Calculated properties

[a mean-field microkinetic model on r2SCAN+rVV10//rev-vdW-DF2 (worse than guessing on published processes)] thermal ALD of TiSi2 on Si/Ti-terminated C54-TiSi2(131) (axes a < b < c) from TiCl4, then SiH3CH3, doses: 10 Pa for 2 s then 100 Pa for 10 s, with 5 s purges (remark: this model missed its lab check; some by-products' volatility is assumed; saturation is unsure, as dense layers rebuild the surface; no growth of TiSi2, with solid SiC favoured; that may be false, as this functional puts deposition too far uphill): net Si deposition per ALD cycle at 100 °C = 0.00 atoms/nm², net Ti deposition per ALD cycle at 100 °C = 0.00 atoms/nm²
[a mean-field microkinetic model on RPBE//rev-vdW-DF2 (worse than guessing on published processes)] thermal TaSi₂ ALD on TaSi₂(101̄2) with Si termination (TaCp(CO)4 precursor pulse, then SiH₃N(CH₃)₂ co-reactant pulse), doses: 10 Pa for 2 s then 100 Pa for 10 s, with 5 s purges (remark: this model missed its lab check; the model has no sink for the precursor's carbon, so any that stays limits growth; saturation is unsure, as dense layers rebuild the surface; no growth of TaSi2, with solid Si3N4 favoured; that may be false, as this functional puts deposition too far uphill): net Si deposition per ALD cycle at 100 °C = 0.00 atoms/nm², net Ta deposition per ALD cycle at 100 °C = 0.00 atoms/nm²